Computed values

We ran DFT (r2SCAN) on the O atom (of those within 4 Å) whose 1s level changes most at an O vacancy (charge +2) in amorphous InGaZnO4 (remark: such values missed their lab check; a learned potential made the glass; some sites include a lasting rearrangement of the glass) and found that its mean magnitude of the ¹⁷O quadrupolar coupling constant C_Q over 64 sites is 3.69 MHz, its lower end of the range of ¹⁷O C_Q magnitudes across 64 sites is 0.98 MHz, its max abs(C_Q) of ¹⁷O over 64 sites is 6.93 MHz, its standard deviation (1σ) of the magnitude of the ¹⁷O quadrupolar coupling constant C_Q over 64 sites is 1.41 MHz, its ¹⁷O C_Q magnitude (mean of the 3 sites with 2 Ga and 2 Zn neighbors) is 3.21 MHz and its ¹⁷O C_Q magnitude (mean of the 4 sites with 2 In and 1 Ga neighbors) is 4.68 MHz. We ran HSE06 on r2SCAN geometries on a hydroxyl's O at interstitial H (charge +1) in amorphous oxide with a metal composition of In:Ga:Zn = 1:2:1 (remark: such values missed their lab check; a learned potential made the glass; some sites include a lasting rearrangement of the glass) and found that its mean magnitude of the ¹⁷O quadrupolar coupling constant C_Q over 15 sites is 6.11 MHz, its lower end of the range of ¹⁷O C_Q magnitudes across 15 sites is 4.94 MHz, its max abs(C_Q) of ¹⁷O over 15 sites is 7.60 MHz and its standard deviation (1σ) of the magnitude of the ¹⁷O quadrupolar coupling constant C_Q over 15 sites is 0.76 MHz. When a hydroxyl's O at interstitial H (charge -1; with two electrons trapped on metals) in amorphous In-Ga-Zn oxide (In:Ga:Zn = 2:1:2) is calculated with LAK on r2SCAN geometries (remark: such values missed their lab check; a learned potential made the glass; most sites may ionize in a larger cell; some sites aren't minima in HSE06; most sites include a lasting rearrangement of the glass; most sites are probably less stable than at charge +1), the ¹⁷O C_Q magnitude (mean of the 3 sites with 1 In and 2 Zn neighbors) is 5.94 MHz. We ran LAK on r2SCAN geometries on a hydroxyl's O at interstitial H (charge -1; with two electrons trapped on metals) in amorphous oxide of In and Ga in the atomic ratio 2:1 (remark: such values missed their lab check; a learned potential made the glass; some sites may ionize in a larger cell; some sites aren't minima in HSE06; some sites include a lasting rearrangement of the glass; most sites are probably less stable than at charge +1) and found that its mean magnitude of the ¹⁷O quadrupolar coupling constant C_Q over 8 sites is 5.17 MHz, its lower end of the range of ¹⁷O C_Q magnitudes across 8 sites is 4.08 MHz, its max abs(C_Q) of ¹⁷O over 8 sites is 7.15 MHz and its standard deviation (1σ) of the magnitude of the ¹⁷O quadrupolar coupling constant C_Q over 8 sites is 1.25 MHz. When a hydroxyl's O at interstitial H (charge +1) in amorphous oxide with a metal composition of In:Ga:Zn = 5:1:3 is calculated with DFT (r2SCAN) (remark: such values missed their lab check; a learned potential made the glass; some sites aren't minima in HSE06; some sites include a lasting rearrangement of the glass), the mean magnitude of the ¹⁷O quadrupolar coupling constant C_Q over 16 sites is 5.09 MHz, the lower end of the range of ¹⁷O C_Q magnitudes across 16 sites is 3.75 MHz, the max abs(C_Q) of ¹⁷O over 16 sites is 7.13 MHz, the standard deviation (1σ) of the magnitude of the ¹⁷O quadrupolar coupling constant C_Q over 16 sites is 1.12 MHz, the ¹⁷O C_Q magnitude (mean of the 6 sites with 2 In and 1 Zn neighbors) is 5.29 MHz and the size of the quadrupole coupling C_Q of ¹⁷O (mean over the 5 sites where it's bonded to 3 In) is 4.84 MHz. We ran HSE06 on r2SCAN geometries on the O atom (of those within 4 Å) whose 1s level changes most at interstitial H (charge -1) in amorphous In-Ga-Zn oxide (In:Ga:Zn = 2:2:1) (remark: such values missed their lab check; a learned potential made the glass; some sites aren't minima in HSE06; some sites include a lasting rearrangement of the glass; most sites probably have a lower form) and found that its ¹⁷O C_Q magnitude (mean of the 3 sites with 3 In and 1 Ga neighbors) is 2.08 MHz, its size of the quadrupole coupling C_Q of ¹⁷O (mean over the 3 sites where it's bonded to 4 In) is 2.77 MHz, its ¹⁷O C_Q magnitude (mean of the 3 sites with 1 In and 2 Ga neighbors) is 5.15 MHz and its size of the quadrupole coupling C_Q of ¹⁷O (mean over the 4 sites where it's bonded to 1 In, 1 Ga and 1 Zn) is 4.68 MHz. When the O atom (of those within 4 Å) whose 1s level changes most at an O vacancy (charge +2) in amorphous oxide of In and Ga in the atomic ratio 1:1 is calculated with LAK on r2SCAN geometries (remark: such values missed their lab check; a learned potential made the glass; some sites include a lasting rearrangement of the glass), the mean magnitude of the ¹⁷O quadrupolar coupling constant C_Q over 16 sites is 3.88 MHz, the lower end of the range of ¹⁷O C_Q magnitudes across 16 sites is 1.76 MHz, the max abs(C_Q) of ¹⁷O over 16 sites is 5.95 MHz, the standard deviation (1σ) of the magnitude of the ¹⁷O quadrupolar coupling constant C_Q over 16 sites is 1.29 MHz, the ¹⁷O C_Q magnitude (mean of the 4 sites with 2 In and 1 Ga neighbors) is 4.52 MHz and the ¹⁷O C_Q magnitude (mean of the 6 sites with 1 In and 2 Ga neighbors) is 4.18 MHz. We ran DFT (r2SCAN) on a hydroxyl's O at an O vacancy holding two H (charge +2) in amorphous oxide with a metal composition of In:Ga:Zn = 10:1:1 (remark: such values missed their lab check; a learned potential made the glass) and found that its mean magnitude of the ¹⁷O quadrupolar coupling constant C_Q over 4 sites is 5.20 MHz, its lower end of the range of ¹⁷O C_Q magnitudes across 4 sites is 2.39 MHz, its max abs(C_Q) of ¹⁷O over 4 sites is 6.86 MHz and its standard deviation (1σ) of the magnitude of the ¹⁷O quadrupolar coupling constant C_Q over 4 sites is 2.03 MHz. When the O atom (of those within 4 Å) whose 1s level changes most at an O vacancy holding one H (charge +1) in amorphous oxide with a metal composition of In:Ga:Zn = 2:1:1 is calculated with DFT (r2SCAN) (remark: such values missed their lab check; a learned potential made the glass; some sites include a lasting rearrangement of the glass), the ¹⁷O C_Q magnitude (mean of the 4 sites with 3 In and 1 Ga neighbors) is 2.39 MHz. When a hydroxyl's O at an O vacancy holding two H (charge +2) in amorphous oxide with a metal composition of In:Ga:Zn = 4:1:1 is calculated with DFT (r2SCAN) (remark: such values missed their lab check; a learned potential made the glass; some sites include a lasting rearrangement of the glass), the mean magnitude of the ¹⁷O quadrupolar coupling constant C_Q over 4 sites is 5.14 MHz, the lower end of the range of ¹⁷O C_Q magnitudes across 4 sites is 3.26 MHz, the max abs(C_Q) of ¹⁷O over 4 sites is 6.13 MHz and the standard deviation (1σ) of the magnitude of the ¹⁷O quadrupolar coupling constant C_Q over 4 sites is 1.28 MHz. When the O atom (of those within 4 Å) whose 1s level changes most at an O vacancy holding two H (charge 0) in amorphous oxide with a metal composition of In:Ga:Zn = 3:1:2 is calculated with HSE06 on r2SCAN geometries (remark: such values missed their lab check; a learned potential made the glass; some sites include a lasting rearrangement of the glass), the mean magnitude of the ¹⁷O quadrupolar coupling constant C_Q over 5 sites is 3.81 MHz, the lower end of the range of ¹⁷O C_Q magnitudes across 5 sites is 1.69 MHz, the max abs(C_Q) of ¹⁷O over 5 sites is 6.22 MHz and the standard deviation (1σ) of the magnitude of the ¹⁷O quadrupolar coupling constant C_Q over 5 sites is 1.99 MHz. When the O atom (of those within 4 Å) whose 1s level changes most at an O vacancy (charge +2) in amorphous oxide with a metal composition of In:Ga:Zn = 4:2:3 is calculated with HSE06 on r2SCAN geometries (remark: such values missed their lab check; a learned potential made the glass; some sites aren't minima in HSE06; some sites include a lasting rearrangement of the glass), the mean magnitude of the ¹⁷O quadrupolar coupling constant C_Q over 21 sites is 3.55 MHz, the lower end of the range of ¹⁷O C_Q magnitudes across 21 sites is 1.43 MHz, the max abs(C_Q) of ¹⁷O over 21 sites is 6.10 MHz, the standard deviation (1σ) of the magnitude of the ¹⁷O quadrupolar coupling constant C_Q over 21 sites is 1.44 MHz, the size of the quadrupole coupling C_Q of ¹⁷O (mean over the 3 sites where it's bonded to 2 In, 1 Ga and 1 Zn) is 1.96 MHz and the ¹⁷O C_Q magnitude (mean of the 3 sites with 3 In and 1 Zn neighbors) is 3.47 MHz.